compound & symmetry & system & theory & result \\
\hline
hcp Re & No. 194 & -3% biaxial strain in the (10-10) plane & PBEsol & density of electronic states g(E) within roughly 0.2 eV on either side of the Fermi level 0.872 states/eV per atom; polarization-averaged intraband plasma energy 7.899 eV; ⟨ρλ⟩ (orientational average) 5.319 10⁻¹⁶ Ω m²; energy difference ΔE with respect to the unstrained lattice 60.99 meV per atom; average in-plane stress (tensile positive) -23.25 GPa \\
TiAl3-type Ga$_3$Ta & - & - & r²SCAN & density of electronic states g(E) within roughly 0.2 eV on either side of the Fermi level 0.158 states/eV per atom; Voigt–Reuss–Hill shear modulus 90.87 GPa; Young's modulus (Voigt–Reuss–Hill average) 224.8 GPa; C11 258.5 GPa; C12 109.8 GPa; C13 69.10 GPa \\
BePd2 & I4/mmm & - & PBEsol & density of electronic states g(E) within roughly 0.2 eV on either side of the Fermi level 0.325 states/eV per atom; avg. Fermi velocity v$_F$ 8.051 10⁵ m/s; Voigt–Reuss–Hill shear modulus 76.34 GPa; Young's modulus (Voigt–Reuss–Hill average) 202.5 GPa; C11 339.7 GPa; C12 104.2 GPa \\
CTiW & No. 65 & - & LDA & density of electronic states g(E) within roughly 0.2 eV on either side of the Fermi level 0.514 states/eV per atom \\
C15 ZrMo2 & Fd-3m & +2.4% biaxial strain in the (001) plane, other dimensions held & PBE & density of electronic states g(E) within roughly 0.2 eV on either side of the Fermi level 0.590 states/eV per atom; energy difference ΔE with respect to the unstrained lattice 25.77 meV per atom; average in-plane stress (tensile positive) 8.890 GPa \\
tetragonal F$_2$Pd & - & - & PBE & density of electronic states g(E) within roughly 0.2 eV on either side of the Fermi level 0.811 states/eV per atom \\
BIr$_2$ & No. 225 & - & r²SCAN & density of electronic states g(E) within roughly 0.2 eV on either side of the Fermi level 0.932 states/eV per atom; avg. Fermi velocity v$_F$ 6.482 10⁵ m/s; polarization-averaged intraband plasma energy 10.46 eV; ⟨ρλ⟩ (orientational average) 3.584 10⁻¹⁶ Ω m² \\
Cu$_2$P$_2$Sr & No. 139 & on the lattice of SrCu2As2 & r²SCAN & density of electronic states g(E) within roughly 0.2 eV on either side of the Fermi level 0.381 states/eV per atom \\